Within r2SCAN+rVV10, GeGa2Te4 in R-3m, no. 166 ((0001) biaxial strain, ε∥ = +2.4%, ε⊥ = 0) is found to have a DOS within ~0.2 eV of EF of 0.338 states/eV per atom.

CoNi3Ge2Si2 in Pm, no. 6 was studied in DFT (PBE), where its DOS within ~0.2 eV of EF equals 0.303 states/eV per atom.

Sb in Pm-3m was studied in LDA+SOC (remark: doubtful), where its DOS within ~0.2 eV of EF equals 0.520 states/eV per atom.

Ca2TiFeO6 in P4/mmm was studied in r2SCAN+rVV10, where its DOS within ~0.2 eV of EF equals 0.252 states/eV per atom, its spin polarization P close to the Fermi level equals -70.13 % and its largest single-site spin moment (m_max) equals 2.438 μB.

Within DFT (PBEsol), IrCuAl4 in I422 is found to have a DOS within ~0.2 eV of EF of 0.383 states/eV per atom.

ZrWN2 in R-3m was studied in DFT (PBEsol), where its DOS within ~0.2 eV of EF equals 0.460 states/eV per atom and its avg. Fermi velocity vF equals 6.086 10⁵ m/s.

Within DFT (PBE), ZrNb3Si4 in Pm, no. 6 (at p = 2 GPa) is found to have a DOS within ~0.2 eV of EF of 0.535 states/eV per atom.

Within DFT (PBE), Ta2Nb2C3Si in R3m, no. 160 is found to have a DOS within ~0.2 eV of EF of 0.542 states/eV per atom.

Au8S in F-43m, no. 216 (at p = 4 GPa) was studied in DFT (PBEsol), where its DOS within ~0.2 eV of EF equals 0.136 states/eV per atom.

Within WC, HfTa2Mo2C5 in C2/m, no. 12 ([100], [010] shear strain component = +3%) is found to have a DOS within ~0.2 eV of EF of 0.301 states/eV per atom.

Within DFT (PBE), WReS3Se in P3m1, no. 156 is found to have a DOS within ~0.2 eV of EF of 0.519 states/eV per atom, a spin polarization P close to the Fermi level of 10.28 % and a largest single-site spin moment (m_max) of 0.301 μB.

Within r2SCAN+rVV10, IrTe2 in P-3m1, no. 164 is found to have a DOS within ~0.2 eV of EF of 0.534 states/eV per atom and an avg. Fermi velocity vF of 6.384 10⁵ m/s.

Within DFT (PBE), ordered Sn0.125Ge0.875 in Cm, no. 8 (under biaxial strain of -1% in the (001) plane) is found to have a DOS within ~0.2 eV of EF of 0.043 states/eV per atom, an elastic strain energy of 1.783 meV/atom and a mean in-plane stress σ∥ (positive = tensile) of -1.137 GPa.

A two-dimensional crystal of ordered MoSe0.5Te1.5 (strained +3% along both in-plane axes) was studied in DFT-LDA, where its DOS within ~0.2 eV of EF equals 0.294 states/eV per atom, its elastic strain energy equals 20.70 meV/atom and its mean normal membrane stress (tension positive) equals 6.032 N/m.

NbSi2C3 in P3m1 was studied in vdW-DF2, where its DOS within ~0.2 eV of EF equals 0.364 states/eV per atom.

Within LAK, Zr5C2As3 in R-3m is found to have a DOS within ~0.2 eV of EF of 0.285 states/eV per atom.

Within DFT (PBE), Fe2O3 in R-3c, no. 167 (uniaxial strain ε = -2% along [0001]) is found to have a DOS within ~0.2 eV of EF of 0.791 states/eV per atom, a spin polarization P close to the Fermi level of -98.98 %, a largest single-site spin moment (m_max) of 0.943 μB, an elastic strain energy of 2.525 meV/atom and a σ_uniaxial (tensile > 0) of -4.513 GPa. Experiment gives unstrained Fe2O3 (α, corundum, R-3c) an ordered moment of 5 μB (for Fe, approximate, neutron diffraction).

KLaNb2O6 in P4/mmm, no. 123 was studied in vdW-DF, where its DOS within ~0.2 eV of EF equals 0.281 states/eV per atom.

Within DFT (PBE), CrNbN2 in R-3m, no. 166 (at p = 10 GPa) is found to have a DOS within ~0.2 eV of EF of 0.488 states/eV per atom, an avg. Fermi velocity vF of 5.099 10⁵ m/s, a spin polarization P close to the Fermi level of -5.14 % and a largest single-site spin moment (m_max) of 1.955 μB.

Within revPBE, PtSn4 in Ccce, no. 68 (under biaxial strain of -1% in the (001) plane) is found to have a DOS within ~0.2 eV of EF of 0.339 states/eV per atom, an elastic strain energy of 1.402 meV/atom and a mean in-plane stress σ∥ (positive = tensile) of -1.021 GPa.

Cu2ZnGeTe4 in I-42m was studied in WC (remark: doubtful), where its DOS within ~0.2 eV of EF equals 0.081 states/eV per atom.

Ni4ZnO5 in Immm, no. 71 (under biaxial strain of +3% in the (001) plane) was studied in DFT (PBE) (remark: doubtful), where its DOS within ~0.2 eV of EF equals 0.280 states/eV per atom, its spin polarization P close to the Fermi level equals 5.74 % and its elastic strain energy equals 12.73 meV/atom.

MnRu3 in Pmmm was studied in DFT (PBE), where its DOS within ~0.2 eV of EF equals 1.108 states/eV per atom, its avg. Fermi velocity vF equals 3.908 10⁵ m/s, its spin polarization P close to the Fermi level equals 6.24 % and its largest single-site spin moment (m_max) equals 1.908 μB.

Cd4SSeTe2 in P4/mmm, no. 123 was studied in DFT (PBE), where its DOS within ~0.2 eV of EF equals 0.273 states/eV per atom.

Within MS2, orthorhombic Cu2GeSe3 in Imm2, no. 44 (under biaxial strain of -0.5% in the (001) plane) is found to have a DOS within ~0.2 eV of EF of 0.126 states/eV per atom.

Within vdW-DF-cx, Ti3MoSi4 in Pmmm, no. 47 (under biaxial strain of -1.5% in the (010) plane) is found to have a DOS within ~0.2 eV of EF of 0.606 states/eV per atom.

Within WC, hexagonal NbB2 (uniaxial strain ∥ [1-100]: +1.5%, transverse dimensions constant) is found to have a DOS within ~0.2 eV of EF of 0.344 states/eV per atom and an avg. Fermi velocity vF of 8.034 10⁵ m/s.

Within r2SCAN meta-GGA, NbWS4 in P-6m2, no. 187 is found to have a DOS within ~0.2 eV of EF of 0.443 states/eV per atom.

CaIn2Si2 in P4mm, no. 99 (under biaxial strain of +3% in the (001) plane) was studied in DFT (PBE), where its DOS within ~0.2 eV of EF equals 0.221 states/eV per atom.

Within DFT (PBE), ZrVN2 in Pmmn is found to have a DOS within ~0.2 eV of EF of 0.696 states/eV per atom, a spin polarization P close to the Fermi level of 40.07 % and a largest single-site spin moment (m_max) of 1.076 μB.

Within DFT-LDA, Sc2V2PtCu in P4/mmm is found to have a DOS within ~0.2 eV of EF of 0.949 states/eV per atom.

Within DFT (PBEsol), ordered Si0.5Ge0.25Sn0.25 in P3m1, no. 156 (under biaxial strain of -1.5% in the (0001) plane) is found to have a DOS within ~0.2 eV of EF of 0.253 states/eV per atom, an elastic strain energy of 4.430 meV/atom and a mean in-plane stress σ∥ (positive = tensile) of -1.889 GPa.